Computed values

formula; symmetry; case; method; result
3C-silicon carbide; -; +1.5% shear strain between [110] and [001]; DFT-LDA; "strain energy E_s 1.813 meV/atom; shear stress 3.774 GPa"
Li₂BaTiO₄; I-42m; +1.5% uniaxial strain along [001]; DFT (r2SCAN); "strain energy E_s 0.855 meV/atom; uniaxial stress (tension positive) 1.340 GPa"
ordered Cd₀.₂₅Hg₀.₅Zn₀.₂₅Te; P-4m2; -1% biaxial strain in the (110) plane; r2SCAN+rVV10+SOC; "strain energy E_s 0.934 meV/atom; average of the two in-plane principal stresses (tension taken as positive) -0.461 GPa"
Cs₂KNaOI₂; Immm; +2.4% biaxial strain in the (001) plane; DFT (r2SCAN); "strain energy E_s 5.263 meV/atom; average of the two in-plane principal stresses (tension taken as positive) 0.868 GPa"